Calculated properties

With HSE06 hybrid DFT, we obtain for an O vacancy near the interface of amorphous La2O3 on amorphous HfO2 (0.5 Å into the amorphous La2O3 from interface 1, total charge +2, reaction: among the atoms of H in the O vacancy + H on a nearby anion, a step that breaks La-O, La-O, La-O, La-O, La-H, Hf-O, Hf-H and O-H and forms La-H, La-O, La-O, La-O, La-H, La-H, O-H, Hf-O and Hf-H) (remark: one path at one site in one model; a more direct path may be much lower; may include a change elsewhere in the stack; the reactants have a lower arrangement; not checked against measurements) a forward barrier height of 1.02 eV. Calculations on an O vacancy near the SiO2/Si(001) interface (model 3) (0.9 Å into the Si from interface 1, total charge 0, reaction: Si-Si + H2O → Si-OH + H-Si) with r2SCAN+rVV10 (remark: one path at one site in one model; the bonds that change differ from those named; the reactants have a lower arrangement; not checked against measurements) yield a forward barrier height of 0.34 eV and an energy change of the reaction (products minus reactants) of -1.09 eV. Calculations on a Ge dangling bond (backed by two Ge and one O) near the interface of Al2O3 on Ge(001) (0.9 Å into the Ge from interface 1, the upper (001) face of Ge against Al2O3, total charge -1, reaction: Ge-H + H in a bond of the channel → bare Ge + H2) with r2SCAN meta-GGA (remark: one path at one site in one model; the reactants have a lower arrangement; not checked against measurements) yield a forward barrier height of 0.51 eV and an energy change of the reaction (products minus reactants) of -1.14 eV. With HSE06 hybrid DFT, we obtain for an O vacancy near the interface of GeO2 on Ge(001) (5.1 Å into the amorphous GeO2 from interface 2, total charge 0, reaction: Ge-Ge + H2O → Ge-OH + H-Ge) (remark: one path at one site in one model; may include a change elsewhere in the stack; not checked against measurements) a forward barrier height of 0.56 eV, an activation energy for the reverse reaction, Ea,r of 1.27 eV and an energy change of the reaction (products minus reactants) of -0.71 eV. With r2SCAN meta-GGA, we obtain for a dangling-bond center As2O≡In• near the interface between HfO2 and an In-terminated InAs(001) substrate (0.3 Å into the InAs from interface 1, the upper cation-terminated (001) face of InAs against HfO2, total charge 0, reaction: In• + HCl → In-Cl + H) (remark: one path at one site in one model; the released atom ends up bonded, not free; the start is hardly a minimum; not checked against measurements) a forward barrier height of 0.02 eV. With HISS, we obtain for an O vacancy near the interface of amorphous ZrO2 on amorphous Al2O3 (0.1 Å into the amorphous Al2O3 from interface 1, total charge +2, reaction: H in the O vacancy + H on a nearby anion → the vacancy + H2) (remark: one path at one site in one model; may include a change elsewhere in the stack; not checked against measurements) a forward barrier height of 0.41 eV. With HISS, we obtain for a regular In-O bond near the interface of Al2O3 on cation-terminated In0.5Ga0.5As(001) (0.5 Å into the amorphous Al2O3 from interface 1, the upper cation-terminated (001) face of In0.5Ga0.5As against Al2O3, total charge 0, reaction: In-O + H2O → In-OH + H-O) (remark: one path at one site in one model; not checked against measurements) a forward barrier height of 0.47 eV. With HISS, we obtain for missing O atom near the interface of amorphous HfO2 with amorphous SiO2, atomistic model 2 (1.2 Å into the amorphous SiO2 from interface 1, total charge 0, reaction: Si-Si + H2 → Si-H + H-Si) (remark: one path at one site in one model; an end point may not be fully relaxed; may include a change elsewhere in the stack; not checked against measurements) a forward barrier height of 2.62 eV. Calculations on a Si dangling bond (backed by two Ge and one Si) near the interface of HfO2/SiO2 on Si0.75Ge0.25(001) strained to Si (0.6 Å into the Si0.75Ge0.25 from interface 4, the lower (001) face of Si0.75Ge0.25 against SiO2, total charge +1, reaction: Si-H → H in one of that atom's back bonds) with HSE06 hybrid DFT (remark: one path at one site in one model; a carrier stays in the bands, so the reacting atoms have another charge; this method missed its lab check) yield a forward barrier height of 1.56 eV, an activation energy for the reverse reaction, Ea,r of 0.24 eV and an energy change of the reaction (products minus reactants) of 1.32 eV. Calculations on the arsenic dangling bond backed by two gallium atoms in the vicinity of the interface of Al2O3 with arsenic-terminated GaAs(001) (0.7 Å into the GaAs from interface 1, the upper As-terminated (001) face of GaAs against Al2O3, total charge 0, reaction: As-H → bare As + H on a nearby anion) with r2SCAN meta-GGA (remark: one path at one site in one model; not checked against measurements) yield a forward barrier height of 1.53 eV, an activation energy for the reverse reaction, Ea,r of 0.26 eV and an energy change of the reaction (products minus reactants) of 1.27 eV. Calculations on an O vacancy near the interface of HfSiO4 on Si(001) (0.7 Å into the amorphous HfSiO4 from interface 2, the lower (001) face of Si against HfSiO4, total charge +1, reaction: H in the O vacancy → the vacancy + H on a nearby anion) with HSE06 hybrid DFT (remark: one path at one site in one model; not checked against measurements) yield a forward barrier height of 2.02 eV, an activation energy for the reverse reaction, Ea,r of 1.03 eV and an energy change of the reaction (products minus reactants) of 0.99 eV. With r2SCAN meta-GGA, we obtain for a Si dangling bond backed by O_2Ge in the interface region of SiO2 on the Ge(001) substrate (1.1 Å into the amorphous SiO2 from interface 2, total charge 0, reaction: Si• + HCl → Si-Cl + H) (remark: one path at one site in one model; not checked against measurements) a forward barrier height of 0.28 eV. With HISS, we obtain for a Si dangling bond (backed by three Si, a model of the Pb1 centre) near the interface of Si4O5N2 on Si(001) (1.0 Å into the Si from interface 2, total charge 0, reaction: Si-F → bare Si + F in a nearby bond) (remark: one path at one site in one model; the bonds that change differ from those named; may include a change elsewhere in the stack; not checked against measurements) a forward barrier height of 2.63 eV. With HSE06 hybrid DFT, we obtain for a regular Si-O bond near the interface of SiO2 on the polar faces of GaN (1.4 Å into the amorphous SiO2 from interface 2, the N face, (000-1), of GaN against SiO2, total charge 0, reaction: Si-O + H2 → Si-H + H-O) (remark: one path at one site in one model; the bonds that change differ from those named; may include a change elsewhere in the stack; not checked against measurements) a forward barrier height of 3.02 eV, an activation energy for the reverse reaction, Ea,r of 1.44 eV and an energy change of the reaction (products minus reactants) of 1.57 eV. With HSE06+D3(BJ), we obtain for an undercoordinated O with one Hf neighbor near the interface of amorphous HfO2 on monolayer WS2 (1.4 Å into the amorphous HfO2 from interface 1, total charge 0, reaction: O-H → bare O + H on a nearby anion) (remark: one path at one site in one model; not checked against measurements) a forward barrier height of 0.77 eV. With r2SCAN+rVV10, we obtain for a non-defective Al-O bond near the Al2O3-on-GaN(0001) interface (1.1 Å into the amorphous Al2O3 from interface 2, the N face, (000-1), of GaN against Al2O3, total charge 0, reaction: among the atoms of Al-O + HF, a step that breaks Al-O and O-H and forms Al-O and O-H) (remark: one path at one site in one model; a more direct path may be much lower; more than one step, with one saddle converged; not checked against measurements) a forward barrier height of 2.36 eV and an activation energy for the reverse reaction, Ea,r of 1.97 eV. Calculations on a dangling-bond center As2O≡In• near the interface between Al2O3 and an In-terminated InAs(001) substrate (0.7 Å into the InAs from interface 2, the lower cation-terminated (001) face of InAs against Al2O3, total charge +1, reaction: In-H + H on an anion → bare In + H2) with HSE06 hybrid DFT (remark: one path at one site in one model; not checked against measurements) yield a forward barrier height of 0.74 eV, an activation energy for the reverse reaction, Ea,r of 0.09 eV and an energy change of the reaction (products minus reactants) of 0.65 eV. With HISS, we obtain for a N3≡Si• dangling bond near the Si3N4/Al0.25Ga0.75N polar-face interfaces (5.1 Å into the amorphous Si3N4 from interface 2, the N face, (000-1), of Al0.25Ga0.75N against Si3N4, total charge 0, reaction: Si-H → bare Si + H on a nearby anion) (remark: one path at one site in one model; not checked against measurements) a forward barrier height of 2.36 eV, an activation energy for the reverse reaction, Ea,r of 0.76 eV and an energy change of the reaction (products minus reactants) of 1.59 eV. With HISS, we obtain for a Si dangling bond (backed by three Si, a centre of the Pb family) near the interface of SiO2 on Si0.75Ge0.25(110) strained to Si (0.7 Å into the Si0.75Ge0.25 from interface 2, total charge 0, reaction: Si-H + HF → Si-F + H2) (remark: one path at one site in one model; an end point may not be fully relaxed; the path dips below its start; not checked against measurements) a forward barrier height of 1.55 eV. Calculations on an O vacancy near the interface of Al2SiO5 on GaN(0001) (2.4 Å into the amorphous Al2SiO5 from interface 1, the Ga face, (0001), of GaN against Al2SiO5, total charge 0, reaction: Si-Si + H2 → Si-H + H-Si) with RPBE (remark: one path at one site in one model; the reactants have a lower arrangement; not checked against measurements) yield a forward barrier height of 0.55 eV and an energy change of the reaction (products minus reactants) of -1.59 eV. Calculations on a C dangling bond back-bonded to three Si atoms near the interface of SiO2 on the polar faces of 4H-SiC (model 4) (0.7 Å into the 4H-SiC from interface 2, the C face, (000-1), of 4H-SiC against SiO2, total charge 0, reaction: C• + H2 → C-H + H) with LC-ωPBE (remark: one path at one site in one model; the same calculation in HSE06 missed its lab check) yield a forward barrier height of 0.47 eV, an activation energy for the reverse reaction, Ea,r of 0.51 eV and an energy change of the reaction (products minus reactants) of -0.04 eV. With r2SCAN+rVV10, we obtain for an O vacancy near the interface of SiO2 on the polar faces of Al0.25Ga0.75N (3.0 Å into the amorphous SiO2 from interface 1, the metal face, (0001), of Al0.25Ga0.75N against SiO2, total charge 0, reaction: Si-Si + H2 → Si-H + H-Si) (remark: one path at one site in one model; not checked against measurements) a forward barrier height of 0.56 eV, an activation energy for the reverse reaction, Ea,r of 1.84 eV and an energy change of the reaction (products minus reactants) of -1.28 eV.